1. SnSi6C (Pm, #6), (100) biaxial strain, ε = -2.25%: PBEsol (remark: doubtful) frequency of the lowest Γ-point optical mode (negative values denote imaginary frequencies) 31.15 cm⁻¹
2. K2NaInBr4 (P2/m, #10): PBEsol frequency of the lowest Γ-point optical mode (negative values denote imaginary frequencies) 33.93 cm⁻¹, average ε∞ 3.349, directionally averaged long-wavelength refractive index 1.830
3. MoAg2Cu (I4/mmm, #139): HSE06 frequency of the lowest Γ-point optical mode (negative values denote imaginary frequencies) 135.5 cm⁻¹
4. barium aluminum niobate (Fm-3m, #225): PBEsol frequency of the lowest Γ-point optical mode (negative values denote imaginary frequencies) 134.2 cm⁻¹, average ε∞ 4.947, directionally averaged long-wavelength refractive index 2.224, refractive index difference ne − no 0.000